| Compound | System | Theory | Remark | Segregation energy to the free surface, referenced to a substitutional solute in bulk Rh, most favourable site on either fracture surface (negative favours segregation) [eV] |
|---|---|---|---|---|
| Rh (fcc) sigma-9 (114)[1-10] symmetric tilt boundary containing Cu | area per solute atom of 1.23 nm² | DFT (r2SCAN) | not checked against measurements; the host has moments that may be an artifact; the fracture surfaces are metastable | -0.64 |